First-principles data

| formula | method | remark | segregation energy from the Al lattice interior, most stable bulk site as reference (negative = stable segregation) [eV] |
|---|---|---|---|
| diffusion of Cu along the fcc Al Σ5 (310)[001] symmetric tilt GB | r²SCAN | this method missed its lab check | -0.44 |